When the (010) surface of FeSb2 in Pnnm (16.1 Å film) is calculated with DFT-r2SCAN (remark: doubtful: it includes the strain energy of another functional's geometry), the surface formation energy is 1.12 J m-2.
We ran DFT-r2SCAN on the (110) facet of Al2 Ni1 Rh1 in P4/mmm, No. 123 (8.3 Å thick film) and found that its surface formation energy is 1.80 J m-2.
When the (100) facet of C1 O4 Sn1 in I-4, No. 82 (9.7 Å thick film) is calculated with PBE+D3 (remark: doubtful: it includes the strain energy of another functional's geometry), the surface formation energy is -0.08 J m-2.
We ran MACE-MPA-0 (machine-learned potential) on the (111) facet of L12 TiNi3 in Pm-3m, No. 221 (8.2 Å thick film) and found that its surface formation energy is 1.94 J m-2.
We ran r²SCAN+rVV10 on the (11-20) facet of C2 Mo1 Si1 in P3m1, No. 156 (7.7 Å thick film) (remark: doubtful: it includes the strain energy of another functional's geometry) and found that its surface formation energy is 2.30 J m-2.
We ran DFT-PBE on the (001) facet of scheelite lanthanum orthoniobate (11.7 Å thick film) and found that its surface formation energy is 0.62 J m-2.
When the (11-20) surface of Cu2AsBr in P3m1 (3.5 Å film) is calculated with DFT-PBEsol, the surface formation energy is 0.30 J m-2.
We ran DFT-PBE on the (110) surface of L10 NiCu in P4/mmm (8.7 Å film) (remark: doubtful: it includes the strain energy of another functional's geometry) and found that its surface formation energy is 1.90 J m-2.
We ran DFT (LDA) on the (110) facet of CsCl-type caesium hydride (13.6 Å thick film) (remark: doubtful: it includes the strain energy of another functional's geometry) and found that its surface formation energy is 0.25 J m-2.
When the (110) facet of NbCoSn half-Heusler (4.2 Å thick film) is calculated with PET-OMat-S (machine-learned potential), the surface formation energy is 1.75 J m-2.
When the (111) surface of Cr in Im-3m (11.4 Å film) is calculated with WC (remark: doubtful: it includes the strain energy of another functional's geometry), the surface formation energy is 3.82 J m-2. Measurements on Cr (Im-3m) find a mean surface energy of 2.3 J/m² (at the melting point).
We ran DFT (LDA) on the (10-10) facet of Mn1 Nb1 in R-3m, No. 166 (4.3 Å thick film) (remark: doubtful: it includes the strain energy of another functional's geometry) and found that its surface formation energy is 2.63 J m-2.
When the (111) surface of Cu2O in Pn-3m (7.2 Å film) is calculated with PBE+D3(BJ)+U (remark: doubtful: it includes the strain energy of another functional's geometry), the surface formation energy is 1.13 J m-2.
We ran PW91 on the (110) facet of Heusler LiPd2Ga (10.5 Å thick film) (remark: doubtful: it includes the strain energy of another functional's geometry) and found that its surface formation energy is 0.99 J m-2.
When the (11-20) facet of Cd1 S4 Se1 Zn4 in R3m, No. 160 (5.9 Å thick film) is calculated with DFT-PBEsol (remark: doubtful: it includes the strain energy of another functional's geometry), the surface formation energy is 0.50 J m-2.
When the (100) facet of monoclinic diarsenic tritelluride (20.9 Å thick film) is calculated with DFT-PBEsol (remark: doubtful: it includes the strain energy of another functional's geometry), the surface formation energy is 0.12 J m-2.